* the reaction SiCl4* → SiCl3* + Cl* on Mo/Si-terminated tetragonal MoSi2(110): rev-vdW-DF2 (remark: this method missed its lab check; the barrier may be too low, as DFT didn't follow the whole path) activation barrier relative to the adsorbed reactant 0.29 eV, energy of the activated complex relative to the reactant in the gas phase -1.53 eV
* decomposition of adsorbed CH<sub>2</sub>NH<sub>2</sub> to adsorbed CH<sub>2</sub> and adsorbed NH<sub>2</sub> on the Ru(10-11) surface: r2SCAN+rVV10//rev-vdW-DF2 (remark: the same calculation in rev-vdW-DF2 missed its lab check) activation barrier relative to the adsorbed reactant 1.11 eV
* the reaction SiCl4* → SiCl3* + Cl* on Rh(111): rev-vdW-DF2 (remark: this method missed its lab check; the saddle is mainly another motion than the bond's breaking) activation barrier relative to the adsorbed reactant 0.29 eV, energy of the activated complex relative to the reactant in the gas phase -0.26 eV
* *AlH<sub>3</sub>Cl → *AlH<sub>2</sub>Cl + *H on the Al/Co-terminated CoAl(110) facet: optB88-vdW//rev-vdW-DF2 (remark: the same calculation in rev-vdW-DF2 missed its lab check; the barrier may be too low, as DFT didn't follow the whole path) activation barrier relative to the adsorbed reactant 0.05 eV
* reaction MoCp(CO)2* → MoCp(CO)* + CO* on Mo(111): RPBE//rev-vdW-DF2 (remark: the saddle has no imaginary mode on a rigid slab) activation barrier relative to the adsorbed reactant 0.12 eV
* *Al(C<sub>2</sub>H<sub>5</sub>)<sub>2</sub>Cl → *Al(C<sub>2</sub>H<sub>5</sub>)<sub>2</sub> + *Cl on the Al/Rh-terminated RhAl(110) facet: RPBE//rev-vdW-DF2 activation barrier relative to the adsorbed reactant 0.09 eV, energy of the activated complex relative to the reactant in the gas phase -0.36 eV
* the reaction WCl4* → WCl3* + Cl* on W(110): r2SCAN+rVV10//rev-vdW-DF2 (remark: the same calculation in rev-vdW-DF2 missed its lab check; further bonds break past the saddle) activation barrier relative to the adsorbed reactant 0.00 eV
* TiSi<sub>2</sub>(131) surface step CNH<sub>2</sub>(ad) → CNH(ad) + H(ad) (Strukturbericht C54, Si/Ti-terminated, cell edges a < b < c): rev-vdW-DF2 (remark: this method missed its lab check) activation barrier relative to the adsorbed reactant 1.25 eV